compound  system  method  remark  result
theta-Al2O3  Si-N pair (Si_Al–N_O), charge +1, spin 1/2, on the Al site with 4 O at a mean 1.77 Å and the O site with 3 Al at a mean 1.79 Å, about C1 symmetry, nucleus: Al with 3 O at 1.74 to 1.78 Å and 1 N at 1.86 Å, 1.86 Å from the atom with the most spin  PBEsol on HSE06 geometries  the isotropic part lacks core polarization  a_iso(²⁷Al) -25.7 MHz; b(²⁷Al) = (A_∥ − A_iso)/2 -0.60 MHz
TiCl3 adsorbed on Al-terminated Al3Ti(110) precovered with 10.7 C per nm²  1.4 nm² of surface per periodic cell  RPBE//rev-vdW-DF2  the same calculation in rev-vdW-DF2 missed its lab check on clean surfaces; the surface itself rearranges; a ligand has nearly left the adsorbed molecule; the layer has a lower arrangement that the search missed; may include a further rebuilding of the surface  adsorption energy, with more negative values meaning stronger binding -3.30 eV
homogeneous gas reaction in which RhH(CO)3 oxidatively adds SiHCl3 to afford RhH2(SiCl3)(CO)3  -  PW6B95-D3(BJ)//ωB97X-D3(BJ)  the same calculation in ωB97M-V missed its lab check on transition metals' reaction enthalpies  enthalpy change of the reaction at 298 K -59.1 kJ mol⁻¹
amorphous In-Zn oxide (In:Zn = 1:3)  Zn atom (bonded to 4 O; 3.91 Å from the defect) at an O vacancy holding one H (charge +1; as H on metal; the missing O was bonded to 1 In and 3 Zn; nearest metals In at 1.8 Å, Zn at 2.1 Å, Zn at 2.2 Å, Zn at 2.2 Å and In at 3.3 Å)  HSE06 on r2SCAN geometries  such values missed their lab check; a learned potential made the glass  C_Q (e²qQ/h) of ⁶⁷Zn 16.6 MHz
InF3(01-12)  reaction In* + 3 F* + 2 Hdmae(g) → In vacancy + InF(dmae)2(g) + 2 HF(g) (dmae = 2-dimethylaminoethoxide) at a top In atom (originally bonded to 6 F), 1.17 nm² cell  HSE06-D3(BJ)//r2SCAN+rVV10  r2SCAN+rVV10 missed its lab check on which materials etch  overall reaction energy per removed atom 3.61 eV
interstitial H in amorphous In-Sn-Zn oxide (In:Sn:Zn = 3:1:2)  mean over 4 sites with 2 In + 1 Zn around the hydroxyl's O, Fermi level at the conduction band minimum, against ½H2  HSE06  a learned potential made the glass; not checked against measurements  formation energy at charge +1 -1.10 eV
Si4O5N2 with an amorphous structure  one NH3 molecule, at one cell's bottleneck, in a ring of 8 Si, 3 N and 5 O atoms, centred 2.03 Å from the nearest atom of the undisturbed glass, closest contact H to O 1.94 Å  r2SCAN+rVV10  not checked against measurements; a learned potential made the glass; a lower path may be missing  permeation activation energy E_P (maximum along the most favorable pathway through the glass, measured from the free gas) 1.48 eV; diffusion energy barrier ΔE_diff (top of the easiest pathway through the glass, with the lowest-energy site as zero) 2.34 eV; change in the permeation barrier due to zero-point motion 0.13 eV
indium gallium oxide (amorphous, 2 In per 1 Ga)  O atom (bonded to 3 In and 1 Ga; 3.40 Å from the defect) at interstitial H (charge -1; as a hydroxyl; nearest metals In at 2.6 Å, In at 2.6 Å, In at 2.6 Å, Ga at 2.8 Å and In at 2.9 Å)  r2SCAN  not checked against measurements; a learned potential made the glass; it may ionize in a larger cell; metals trap two of the electrons, and in HSE06 such forms are almost never as stable as charge +1; without the cell's charged background, about 0.2 eV higher per unit of positive charge; with the core hole its sign may differ  initial-state O 1s binding energy relative to the average for oxygen in the defect-free film 0.60 eV; initial-state O 1s core-level shift (CLS) from the same atom's binding energy in the pristine structure -0.27 eV